Calculated properties

Q: What does DFT (PBE) give for Sn₃ZrS₈ (space group R-3m)?
A: The hole effective mass (harmonic mean over directions) is 0.990 m₀.

Task: estimate the SCAN result for ReSnO₅ (space group Amm2) (remark: doubtful).
Answer: DOS near E_F (about ±0.4 eV) 0.348 states/eV per atom